Simulation summary

formula  case  functional  remark  ΔE_elec of reaction [eV]  Gibbs free energy of reaction at 200 °C and 1 bar partial pressure of each gas [eV]  Gibbs free energy of reaction at 300 °C and 1 bar partial pressure of each gas [eV]  Gibbs free energy of reaction at 400 °C and 1 bar partial pressure of each gas [eV]
reaction Co(iPr-amd)2(g) + 2 SiCl4(g) + H2(g) → CoSi2(s) + 6 C2H4(g) + 4 HCN(g) + 8 HCl(g)  iPr-amd: N,N'-diisopropylacetamidinate  r2SCAN+rVV10//rev-vdW-DF2  this method missed its lab check, putting depositions too far uphill  18.49  6.53  4.35  2.18